Task: estimate the DFT-HSE06 result for Ga₂Al₂Pd₂Sc₃ in Pm (remark: doubtful: the cell and its end members may not have kept one structure).
Answer: E_mix (ref. Sc₃Pd₂Ga₄ and Sc₃Pd₂Al₄, both P6̄) -19.98 meV per atom